Computed values

Compound	Symmetry	System	Method	Bond length N-N (the shortest at the defect) [Å]	Net spin moment [μB]
wurtzite gallium(III) nitride	P63mc, no. 186	N-on-Ga antisite (N_Ga), defect charge +3, Cs point symmetry	DFT (r2SCAN)	1.314	1